First-principles data

Within SevenNet-l3i5+D3(BJ) (machine-learned potential), BaSrLuBiO6 in F-43m, cubic (remark: doubtful: the cell and its end members may not have kept one structure) is found to have an enthalpy of mixing ΔH_mix from the Fm-3m end members Ba2LuBiO6 and Sr2LuBiO6 of 2.750 meV/atom.